r2SCAN meta-GGA run on tungsten segregated at the Mo(110)∥Ti(0001) coincidence interface, most stable solute site, one solute atom every 1.05 nm², 15:14 match of surface cells, rotated 0.4°, Ti strained 1.4% and -0.6% in-plane (remark: an idealized interface, with no sites tried inside the Ti; the partner has distorted; a lower, rearranged form isn't counted) finished: closest W-Ti separation at the solute atom = 2.57 angstrom, closest W-Mo separation at the solute atom = 2.66 angstrom, Hirshfeld magnetic moment on the W solute atom = 0.05 Bohr magnetons, atomic volume of the W solute (Voronoi) = 15.5 Å³